Simulation summary

When NaCl (Fm-3m) is measured, the surface energy is 0.3 J/m² (single crystal). The (110) surface of rock-salt NaCl in Fm-3m (4.0 Å film) was studied in PBE+D3 (remark: doubtful: it includes the strain energy of another functional's geometry), where its specific surface energy equals 0.4 J/m^2. The (100) surface plane of Al₂GaPAs₂ in I4̄m2, tetragonal (4.0 Å film) was studied in DFT (PBE), where its specific surface energy equals 0.6 J/m^2. The (010) surface plane of AlGa₂In₂As₅ in Cm, monoclinic (8.2 Å film) was studied in SevenNet-l3i5 (machine-learned potential), where its specific surface energy equals 0.5 J/m^2. The (010) surface plane of monoclinic HfO₂ (5.2 Å film) was studied in DFT (PBE) (remark: doubtful: it includes the strain energy of another functional's geometry), where its specific surface energy equals 2.5 J/m^2. The (100) surface of WMoSi4 in C2/m (11.7 Å film) was studied in SevenNet-0 (machine-learned potential), where its specific surface energy equals 1.2 J/m^2. Within r2SCAN+rVV10, the (101̄0) surface plane of In₆P₃SbAs₂ in P31m, trigonal (6.4 Å film) is found to have a specific surface energy of 0.7 J/m^2. Within DFT (PBEsol), the (110) surface plane of B3 ZnO (11.3 Å film) is found to have a specific surface energy of 1.0 J/m^2. Within DFT-LDA, the (001) surface plane of GeSb in Fm3̄m, cubic (11.4 Å film) is found to have a specific surface energy of 0.5 J/m^2.